First-principles data

According to rev-vdW-DF2, Al(Me-amd)(CH3)2 adsorbed on Al-terminated RuAl(100) (Me-amd: N,N'-dimethylacetamidinate) has a nearest-neighbor distance from adsorbate Al to surface Al of 2.58 angstrom, a shortest Al–Ru bond length between adsorbate and surface of 2.69 angstrom, a shortest C–Al bond length between adsorbate and surface of 2.18 angstrom, a shortest N–Al bond length between adsorbate and surface of 2.02 angstrom, a longest Al-C bond length in the adsorbate of 2.13 angstrom and an internal Al-N bond length of the adsorbate of 1.95 angstrom.
At the rev-vdW-DF2 level, Al(CH3CH(CH2)CH3)(dmap) adsorbed on Al-terminated θ-CuAl2(001) (dmap: 1-dimethylamino-2-propoxide) shows a nearest-neighbor distance from adsorbate Al to surface Al of 2.62 angstrom, a shortest O–Al bond length between adsorbate and surface of 1.90 angstrom, an internal Al-C bond length of the adsorbate of 2.00 angstrom, a maximum C–C bond distance in the adsorbate of 1.54 angstrom, an internal Al-O bond length of the adsorbate of 1.89 angstrom and an internal C-O bond length of the adsorbate of 1.45 angstrom.
At the rev-vdW-DF2 level, AlCl3 adsorbed on Al/Sc-terminated Al3Sc(111) shows a nearest-neighbor distance from adsorbate Al to surface Al of 2.62 angstrom, a shortest Al–Sc bond length between adsorbate and surface of 3.14 angstrom, a shortest Cl–Sc bond length between adsorbate and surface of 2.65 angstrom, a shortest Cl–Al bond length between adsorbate and surface of 2.84 angstrom and a longest Al-Cl bond length in the adsorbate of 2.35 angstrom.
At the rev-vdW-DF2 level, adsorbed AlH(CH3)2Cl on the Al-terminated γ-TiAl(110) surface (remark: a bond is so stretched that an adsorbate may be little more than its pieces; some starts fell apart, so it may be short-lived) shows a nearest-neighbor distance from adsorbate Al to surface Al of 2.76 angstrom, a shortest Al–Ti bond length between adsorbate and surface of 2.79 angstrom, a shortest C–Al bond length between adsorbate and surface of 2.20 angstrom, a shortest H–Ti bond length between adsorbate and surface of 1.86 angstrom, a longest Al-C bond length in the adsorbate of 2.19 angstrom and an internal Al-Cl bond length of the adsorbate of 2.20 angstrom.